DFT results

When Au8AgZn6 (space group No. 148) is calculated with r²SCAN, the a-axis lattice constant is 7.528 Å, the cell parameter along the c axis is 15.84 Å, the volumetric mass density is 13.30 g/cm^3, the average nearest-neighbour interatomic distance is 2.613 Å and the smallest interatomic separation is 2.594 Å.
When the point defect P_S (site 1 of 3) in Ag2BiAlS4 (space group No. 31) (6.25% P substitution) is calculated with revM11 (remark: doubtful: a hybrid seldom loses a moment, so this one has probably kept a false state from its start), the calculated largest Eg near the Fermi energy is 3.732 eV, the calculated E_LUMO − E_HOMO is 0.000 eV, the total magnetization of the cell is 0.000 Bohr magnetons and the largest atomic spin magnetic moment is 0.000 Bohr magnetons.